Calculated properties

## low-density a-InGaZnO4 (ρ = 5.24 g/cm³), Ga atom (bonded to 4 O at 1.83 to 1.87 Å), defect-free, melt-quenched sample 2
HSE06 on r2SCAN geometries results
remark: such values missed their lab check; a learned potential made the glass
nuclear quadrupole coupling constant C_Q of ⁷¹Ga: 12.5 MHz